DFT results

formula & functional & remark & adatom-surface atom exchange rate per path at 25 °C [s⁻¹] & adatom-surface atom exchange rate per path at 100 °C [s⁻¹] & adatom-surface atom exchange rate per path at 250 °C [s⁻¹] & adatom-surface atom exchange rate per path at 400 °C [s⁻¹] \\
\hline
single Fe atom adsorbed on Rh(100) & transition-state theory on r2SCAN+rVV10 & this method missed its lab check on barriers; the program warned about an electronic state; the prefactor is assumed, and may be tenfold off & 4.4e-11 & 1.8e-06 & 0.32 & 260 \\
single Re atom adsorbed on Fe(100) & transition-state theory on r2SCAN+rVV10 with RPBE's prefactor & this method missed its lab check on barriers; the prefactor is assumed, and may be tenfold off & 0.024 & 15 & 21000 & 1.2e+06 \\